Simulation summary

Crystal & System & Method & Remark & Result \\
\hline
gas-phase reaction B(CF3)Cl2 → BCl2 + CF3 & - & ωB97M-V//PBE0-D3(BJ) & not checked against measurements & bond dissociation enthalpy, ΔH_298 428.8 kJ/mol; Gibbs free energy change of the reaction at 298 K and 1 bar 378 kJ/mol; Gibbs free energy change of the reaction at 500 K and 1 bar 343 kJ/mol; Gibbs free energy change of the reaction at 700 K and 1 bar 309 kJ/mol \\
gas-phase reaction GeMe → Ge + Me & - & ωB97M-V//PBE0-D3(BJ) & - & bond dissociation enthalpy, ΔH_298 251.9 kJ/mol; Gibbs free energy change of the reaction at 298 K and 1 bar 220 kJ/mol; Gibbs free energy change of the reaction at 500 K and 1 bar 198 kJ/mol; Gibbs free energy change of the reaction at 700 K and 1 bar 175 kJ/mol \\
gas-phase reaction Fe(nacnac)2 → Fe(nacnac) + nacnac & nacnac: N,N'-dimethyl-2,4-pentanediiminato & ωB97M-V//PBE0-D3(BJ) & not checked against measurements; a ground state's spin is unsure & bond dissociation enthalpy, ΔH_298 429.9 kJ/mol; Gibbs free energy change of the reaction at 298 K and 1 bar 365 kJ/mol; Gibbs free energy change of the reaction at 500 K and 1 bar 320 kJ/mol; Gibbs free energy change of the reaction at 700 K and 1 bar 275 kJ/mol \\
gas-phase reaction ZrF3(OH) → ZrF2(OH) + F & - & CCSD(T)//PBE0-D3(BJ) & not checked against measurements & bond dissociation enthalpy, ΔH_298 648.9 kJ/mol \\